With RPBE, we obtain for a regular Si-Ge bond near the interface of SiO2 on Ge(001) (0.2 Å into the amorphous SiO2 from interface 2, total charge 0, reaction: Si-Ge + HF → Si-F + H-Ge) (remark: one path at one site in one model; an end point may not be fully relaxed; not checked against measurements) an E$_{TS}$ relative to neutral site + HF(g) of 1.58 eV and a final-state energy relative to the isolated neutral site and gas-phase HF of 0.11 eV.